Computed values

r2SCAN+rVV10//rev-vdW-DF2 gives the dissociation of adsorbed CHOH into adsorbed COH and H on Ru(0001) (remark: not checked against measurements) an energy of reaction with all species adsorbed separately of -0.97 eV.
r2SCAN+rVV10//rev-vdW-DF2 predicts that the reaction star-C4* → CCC* + C* on Mo(321) (star-C4: three bare carbon atoms around a fourth) (remark: not checked against measurements) has an energy of reaction with all species adsorbed separately of -1.37 eV.
HSE06-D3(BJ)//r2SCAN+rVV10 predicts that the reaction O-H* + SiH(NMe2)3 → O-SiH(NMe2)2* + HNMe2 (SiH(NMe2)3 = tris(dimethylamino)silane) on methylated amorphous SiO2 (a model of SiOCH), with 2.8 Si-CH3 and 1.4 OH per nm² (1.45 nm² cell) (remark: not checked against measurements; one patch of a glass that a learned potential made; the slab may have a lower form) has an E(separated products) − E(separated reactants) of -1.11 eV.
RPBE//rev-vdW-DF2 predicts that the dissociation of adsorbed HCO into adsorbed CO and H on Rh(211) (remark: not checked against measurements) has an energy of reaction with all species adsorbed separately of -1.36 eV.